Compound	Symmetry	System	Theory	Remark	¹³C Fermi contact term a [MHz]	Dipolar ¹³C hyperfine coupling constant T (A∥ = a_iso + 2T) [MHz]
4H-SiC	P63mc	Fe on Si's site, 4H polytype, charge +1, spin 3/2, on the hexagonal site of Si, about C3v symmetry, nucleus: C with 3 Si at 1.87 to 1.88 Å and 1 Fe at 1.94 Å, 1.94 Å from the atom with the most spin	r²SCAN on HSE06 geometries	the ground state is unsure; in a test radical the isotropic part was over 25% off the all-electron value	15.3	6.02